DFT results

Task: estimate the r²SCAN+rVV10 result for SF$_{6}$ on anatase TiO$_{2}$(101) after fluorination to 5.2 terminal and 5.2 bridging F per nm² (coverage 0.86 per nm², intact) (remark: not checked against measurements).
Answer: adsorption energy (negative if bound) -0.26 eV